Simulation summary

Rb2ZrCl4Br2 (No. 12) / optPBE-vdW (remark: doubtful) / hole mass (harmonic mean over directions): 2.973 m_e
Sr2SiO4 (No. 139) / LDA (remark: doubtful) / hole mass (harmonic mean over directions): 1.136 m_e
YRhZn4 intermetallic (No. 216) / GGA-PBEsol / hole mass (harmonic mean over directions): 0.138 m_e / shear modulus (Hill average): 65.80 GPa / Young's modulus (Hill average): 167.7 GPa / elastic constant C11: 215.6 GPa / elastic constant C12: 78.03 GPa / elastic constant C44: 63.87 GPa
lithium tin sulfide (Li2SnS3) (No. 9) / GGA-PBEsol / hole mass (harmonic mean over directions): 0.726 m_e
strontium yttrium silver selenide (SrYAgSe3) (No. 11) / r²SCAN / hole mass (harmonic mean over directions): 0.663 m_e
Na3H2I (No. 71) / TASK / hole mass (harmonic mean over directions): 1.915 m_e
ScBi2S4Cl (No. 12) / r2SCAN+D3(BJ)-ATM / hole mass (harmonic mean over directions): 0.669 m_e
Cu2ZnSiS3Te (No. 8) / WC / hole mass (harmonic mean over directions): 0.720 m_e
tin selenide (SnSe5) (No. 12) / TASK (remark: doubtful) / hole mass (harmonic mean over directions): 0.505 m_e
Ga2Se3S2 (No. 8) / r²SCAN (remark: doubtful) / hole mass (harmonic mean over directions): 0.845 m_e
C3NH5Br (No. 2), sheet, number of layers: 1 / r²SCAN (remark: doubtful) / hole mass (harmonic mean over directions): 3.036 m_e
molybdenum telluride (MoTe2) (No. 187), sheet, 4L / HISS (remark: doubtful) / hole mass (harmonic mean over directions): 0.519 m_e